| formula | functional | result |
|---|---|---|
| Al (111) (Fm3̄m) grown on MgTi₂O₅ (001) (Cmcm) | r2SCAN+rVV10 | minimum interfacial distance 1.81 angstrom; potential step due to the interface dipole -0.0447 eV |
| P63mc AlN(10-10) on Cm InGa3N4(010) [wurtzite (11-20)], fit 2 | r2SCAN+rVV10 | ideal work of separation 1.91 J/m²; minimum interfacial distance 1.88 angstrom; potential step due to the interface dipole -0.148 eV |
| bilayer antimony | r2SCAN+rVV10 | W_sep 0.349 J/m²; shear stiffness Ks 79.0 GPa/nm; vertical gap between the layers' outermost atomic centres 2.43 angstrom |
| TiW (100) (Fd3̄m) [bcc (100)] grown on Ba₂SnO₄ (001) (I4/mmm) | r2SCAN+rVV10 | minimum interfacial distance 1.89 angstrom; potential step due to the interface dipole 3.17 eV |